Calculated properties

CaV2O6 [C2/m], (010) surface, 5.5 Å film by DFT (PBE) -> electron affinity (EA) 4.69 eV
TiSnS$_{4}$ [No. 10] by PBE+D3(BJ) -> near-Fermi-level density of states (DOS, window half-width ≈ 0.2 eV) 0.159 states/eV per atom
Pt10AuAlAsP [Pmm2, No. 25] by PET-MAD-S 1.6 (machine-learned potential) -> E$_{form}$ -0.38 eV per atom
Si6C5Ge [Pmm2], neutral C vacancy (site 1 of 3), 48-atom cell, from the pure elements by DFT (PBEsol) -> formation enthalpy 3.18 eV